Simulation summary

According to PBEsol, a neutral Ag vacancy in Ag2MnSbSe4 (Pmn21) (32-atom cell) has a density of states N(E) averaged over approximately EF ± 0.4 eV of 0.356 states/eV per atom, a spin polarization around the Fermi energy of 74.38 %, a total magnetic moment per cell of 15 μB and a largest atomic spin magnetic moment of 3.611 μB. At the r²SCAN level, the V_Th⁰ defect in β-thorium disilicide (24 atoms/cell) (remark: doubtful) shows a density of states N(E) averaged over approximately EF ± 0.4 eV of 0.569 states/eV per atom. According to HSE06, the S_Pt⁰ defect (site 4 of 4) in triclinic Pt4SSe5Te2 (P1, no. 1) (24 atoms/cell) has a density of states N(E) averaged over approximately EF ± 0.4 eV of 0.165 states/eV per atom. At the HSE06 level, the Ge_Ag⁰ defect (10-fold site) in trigonal Ag5Ge2O6 (P-31m, no. 162) (39 atoms/cell) shows a density of states N(E) averaged over approximately EF ± 0.4 eV of 0.117 states/eV per atom.